Calculated properties

At the r2SCAN+rVV10 level, the etch step (*Si)SiHCl2 + HF(g) → *SiH + SiHCl2F(g) (HF breaking the last Si-Si back bond) on (111)-oriented silicon in which every top surface atom carries one H atom (1.15 nm² cell) (remark: this method missed its lab check on barriers) shows an activation barrier relative to the adsorbed reactants of 1.48 eV, a TS energy relative to isolated reactants of 1.25 eV and a backward barrier from the surface-bound products of 2.57 eV.